Computed values

According to scalar-relativistic Hartree-Fock, a free pair of neutral neon and platinum atoms (lowest-energy state found, with respect to the isolated atoms) (remark: not checked against measurements) has an interaction energy (0.25 Å apart) of 7476.0 eV, an interaction energy (0.3 Å apart) of 4779.3 eV, an interaction energy (0.35 Å apart) of 3198.8 eV, an interaction energy (0.4 Å apart) of 2230.2 eV, an interaction energy (0.45 Å apart) of 1598.9 eV and an interaction energy (0.5 Å apart) of 1163.4 eV.
At the scalar-relativistic CCSD(T) level, a free pair of neutral germanium and tungsten atoms (lowest-energy state found, with respect to the isolated atoms) (remark: not checked against measurements; lacks spin-orbit coupling, which matters here; less sure, as one determinant describes the pair poorly) shows an interaction energy (1.3 Å apart) of 45.52 eV.
According to scalar-relativistic LDA, a free pair of neutral nickel and gold atoms (lowest-energy state found, with respect to the isolated atoms) (remark: not checked against measurements) has an interaction energy (0.35 Å apart) of 7782.5 eV, an interaction energy (0.4 Å apart) of 5282.6 eV, an interaction energy (0.45 Å apart) of 3714.4 eV, an interaction energy (0.5 Å apart) of 2674.4 eV, an interaction energy (0.6 Å apart) of 1415.0 eV and an interaction energy (0.7 Å apart) of 771.1 eV.
According to scalar-relativistic PBE0, a free pair of neutral yttrium and gold atoms (lowest-energy state found, with respect to the isolated atoms) (remark: not checked against measurements) has an interaction energy (1.4 Å apart) of 40.57 eV, an interaction energy (1.5 Å apart) of 25.77 eV, an interaction energy (1.6 Å apart) of 16.09 eV, an interaction energy (1.8 Å apart) of 5.454 eV, an interaction energy (2 Å apart) of 0.466 eV and an interaction energy (2.2 Å apart) of -1.787 eV.